Mo3Sb (P4/nmm) by r²SCAN → shear modulus 55 GPa, Young's modulus 139 GPa
KTaSe2 (P6_3/mmc) by r2SCAN+rVV10 → shear modulus 46 GPa, Young's modulus 113 GPa
Ca3BiI3 (P2_1/m) by r2SCAN+rVV10 → shear modulus 13 GPa, Young's modulus 33 GPa
Hf3C2Te (P63/mmc) by r²SCAN → shear modulus 120 GPa, Young's modulus 292 GPa
NaCaMgZrCo3Si3 (P4/nmm) by r²SCAN → shear modulus 37 GPa, Young's modulus 88 GPa
LGSe (P-4m2) by r2SCAN+rVV10 → shear modulus 20 GPa, Young's modulus 51 GPa
Rh4PdCu4Zn7Ge2 (P4/mmm) by r2SCAN+rVV10 → shear modulus 57 GPa, Young's modulus 153 GPa
Y3Ru4Si4 (I4/mmm) by r²SCAN → shear modulus 73 GPa, Young's modulus 185 GPa
Sr2Ca4Zn2As2Se5 (R-3m) by r2SCAN+rVV10 → shear modulus 36 GPa, Young's modulus 90 GPa
Na2Y14IrO14I14Br5 (P-1) by r²SCAN → shear modulus 18 GPa, Young's modulus 46 GPa
MnGeO3(SO4) (P-3) by r2SCAN+rVV10 → shear modulus 61 GPa, Young's modulus 142 GPa
NbMo6S8 (P1) by PBEsol → shear modulus 43 GPa, Young's modulus 109 GPa
NaCl-type barium telluride by r2SCAN+rVV10 → shear modulus 19 GPa, Young's modulus 47 GPa
Ti3H (R-3m) by r²SCAN → shear modulus 52 GPa, Young's modulus 137 GPa
Rh2Se3 (Pbcn) by r2SCAN+rVV10 → shear modulus 69 GPa, Young's modulus 177 GPa
Hg3Mo8Se16 (P-3m1) by r2SCAN+rVV10 → shear modulus 23 GPa, Young's modulus 58 GPa
YbNiSn (Pnma) by r²SCAN → shear modulus 34 GPa, Young's modulus 90 GPa
Rb2NaRuBr6 (C2/m) by r2SCAN+rVV10 → shear modulus 8 GPa, Young's modulus 20 GPa
Hf12GaC9Bi6 (P-31m) by r²SCAN → shear modulus 50 GPa, Young's modulus 123 GPa
PdZr8As4Te8 (R-3m) by r²SCAN → shear modulus 33 GPa, Young's modulus 83 GPa
hafnium digermanide (P4/nmm) by r²SCAN → shear modulus 41 GPa, Young's modulus 110 GPa
Bi4Se3S3 (Pmc21) by r2SCAN+rVV10 → shear modulus 17 GPa, Young's modulus 44 GPa
NiFe2AsTe2 (P21/m) by r²SCAN → shear modulus 13 GPa, Young's modulus 32 GPa
NaWO3 (P-1) by r²SCAN → shear modulus 90 GPa, Young's modulus 222 GPa
Zr5Pd4CuSn5 (Imm2) by r²SCAN → shear modulus 60 GPa, Young's modulus 156 GPa
CsRbWMo2Tc3Sb3Se3 (P21/m) by r2SCAN+rVV10 → shear modulus 17 GPa, Young's modulus 44 GPa
thallium hexafluorogermanate (R-3m) by r²SCAN → shear modulus 7 GPa, Young's modulus 20 GPa
NiCuZn2 (P4/mmm) by r²SCAN → shear modulus 43 GPa, Young's modulus 118 GPa
La3Bi5O12 (C2/m) by r²SCAN → shear modulus 30 GPa, Young's modulus 78 GPa
Ru2NbAl (Fm-3m) by r²SCAN → shear modulus 135 GPa, Young's modulus 343 GPa
VRu8Si7 (Pm-3m) by r²SCAN → shear modulus 112 GPa, Young's modulus 296 GPa
CaMgAl2Si2N6 (Pc) by r²SCAN → shear modulus 108 GPa, Young's modulus 273 GPa